Simulation summary

[HSE06 hybrid DFT] tetragonal LiCuO (#139): theoretical least direct gap = 2.99 eV
[HSE06 hybrid DFT] tetragonal ZnBeTe2 (#122): theoretical least direct gap = 2.87 eV
[HSE06 hybrid DFT] CsKTe3 (Cmc21): theoretical least direct gap = 1.18 eV, density = 4.20 g/cm³, energy above competing phases = 24 meV/atom
[HSE06 hybrid DFT] cubic MgHfF6 (#225): theoretical least direct gap = 9.73 eV, theoretical band gap with spin-orbit coupling = 9.73 eV
[HSE06 hybrid DFT] monoclinic BaBOF3 (#14): theoretical least direct gap = 9.30 eV
[HSE06 hybrid DFT] chalcopyrite NaPN2: theoretical least direct gap = 6.32 eV
[HSE06 hybrid DFT] rhombohedral BaZr(BO3)2 (#167): theoretical least direct gap = 6.15 eV, density = 4.36 g/cm³, energy above competing phases = -26 meV/atom
[HSE06 hybrid DFT] KBaBiO4 (I4mm): theoretical least direct gap = 2.86 eV
[HSE06 hybrid DFT] As2I4 (P-1): theoretical least direct gap = 2.35 eV
[HSE06 hybrid DFT] TlCrO3 (Pnma): theoretical least direct gap = 1.61 eV
[HSE06 hybrid DFT] cubic K6MgH8 (#225): theoretical least direct gap = 3.70 eV
[HSE06 hybrid DFT] monoclinic AgPtO2 (#10): theoretical least direct gap = 2.10 eV